Simulation summary

Ga2Sc3Zn [P-3m1], substitutional Pb impurity at the Ga site (site 2 of 3), 1-in-12 replacement; DFT-LDA; density of states N(E) averaged over approximately EF ± 0.4 eV 0.599 states/eV per atom
Zr2TiC3 [I4/mmm]; DFT-LDA; density of states N(E) averaged over approximately EF ± 0.4 eV 0.163 states/eV per atom
Chevrel-phase Mo6Se8Y; DFT (PBEsol); density of states N(E) averaged over approximately EF ± 0.4 eV 0.322 states/eV per atom
MoNb4Si3 [C2/c]; HSE06 hybrid DFT; density of states N(E) averaged over approximately EF ± 0.4 eV 0.463 states/eV per atom
Te3Zr [P2_1/m], substitutional Se impurity at the Te site (site 3 of 3), 1-in-24 replacement; HSE06+D3(BJ); density of states N(E) averaged over approximately EF ± 0.4 eV 0.219 states/eV per atom
AlSb2Ti5 [I4/mcm]; vdW-DF-cx; density of states N(E) averaged over approximately EF ± 0.4 eV 0.949 states/eV per atom
Y3Pd8Cu [Cm], neutral C interstitial, 36-atom cell; HSE06 hybrid DFT; density of states N(E) averaged over approximately EF ± 0.4 eV 0.313 states/eV per atom
CuLa3N3 [P4/mmm], neutral H interstitial, supercell of 28 atoms; DFT-LDA; density of states N(E) averaged over approximately EF ± 0.4 eV 0.201 states/eV per atom
Co3FeGa4 [P4/mmm], substitutional Al impurity at the Ga site (next to 4 Co and 4 Fe), 12.5% Al-doped; DFT (PBEsol); density of states N(E) averaged over approximately EF ± 0.4 eV 0.679 states/eV per atom; spin polarization near the Fermi level -8.19 %; net spin magnetisation per cell 0.298 Bohr magnetons; largest local spin magnetic moment μ_spin 0.199 Bohr magnetons
SnGeTe3 [P-31m]; HSE06 hybrid DFT; density of states N(E) averaged over approximately EF ± 0.4 eV 0.280 states/eV per atom
6R-TaS2 [R3m], Ni substituting for Ta (site 2 of 2), 1 in 8; vdW-DF-cx; density of states N(E) averaged over approximately EF ± 0.4 eV 0.412 states/eV per atom
Al4Zr5 [P6_3/mcm], substitutional Zn impurity at the Al site (13-fold site), 1-in-16 replacement; DFT-LDA; density of states N(E) averaged over approximately EF ± 0.4 eV 0.903 states/eV per atom
Pt5SbSr [P-1]; HISS; density of states N(E) averaged over approximately EF ± 0.4 eV 0.457 states/eV per atom
Ru2SiV [P4/mmm]; r2SCAN meta-GGA (remark: doubtful); density of states N(E) averaged over approximately EF ± 0.4 eV 0.627 states/eV per atom; spin polarization near the Fermi level 83.05 %
CCo2FeSc [P4/mmm]; LAK; density of states N(E) averaged over approximately EF ± 0.4 eV 0.588 states/eV per atom; spin polarization near the Fermi level -37.03 %; largest local spin magnetic moment μ_spin 2.586 Bohr magnetons
NbS6Sn2 [R-3], neutral Sn-on-Nb antisite defect, supercell of 36 atoms; HSE06+D3(BJ); density of states N(E) averaged over approximately EF ± 0.4 eV 0.201 states/eV per atom
GaIn2SeTe2 [C2], substitutional I impurity at the Se site, 1-in-5 replacement; BEEF-vdW; density of states N(E) averaged over approximately EF ± 0.4 eV 0.398 states/eV per atom
Pd3Pt3Y2 [Pmmm], substitutional Ag impurity at the Pt site (site 3 of 3), 1-in-12 replacement; vdW-DF2; density of states N(E) averaged over approximately EF ± 0.4 eV 0.567 states/eV per atom
Heusler AlCu2Hf, substitutional Ag impurity at the Cu site, 1-in-16 replacement; SOGGA; density of states N(E) averaged over approximately EF ± 0.4 eV 0.296 states/eV per atom
Ge3MoSi3W2 [Fmm2], substitutional Zn impurity at the Si site (next to 1 Ge, 4 Mo, 4 Si and 1 W), 1-in-12 replacement; DFT (PBEsol) (remark: doubtful: it relaxed to a cell whose proportions differ from the given one's by over 8%); density of states N(E) averaged over approximately EF ± 0.4 eV 0.250 states/eV per atom
MoSiTa [P-62m], substitutional As impurity at the Si site (6-fold site), 1-in-9 replacement; optB88-vdW; density of states N(E) averaged over approximately EF ± 0.4 eV 0.341 states/eV per atom
CrFe8Ge3 [C2], close dopant pair; r2SCAN meta-GGA; density of states N(E) averaged over approximately EF ± 0.4 eV 0.546 states/eV per atom; spin polarization near the Fermi level -13.44 %; net spin magnetisation per cell 38.86 Bohr magnetons; largest local spin magnetic moment μ_spin 2.539 Bohr magnetons
O4PtRb3 [I4/mmm], neutral Rb monovacancy (8-fold site), supercell of 32 atoms; r2SCAN meta-GGA; density of states N(E) averaged over approximately EF ± 0.4 eV 0.978 states/eV per atom
ThCr2Si2-type Co2NpSi2; r2SCAN meta-GGA (remark: not the ground state); density of states N(E) averaged over approximately EF ± 0.4 eV 0.815 states/eV per atom; spin polarization near the Fermi level 40.37 %; largest local spin magnetic moment μ_spin 3.321 Bohr magnetons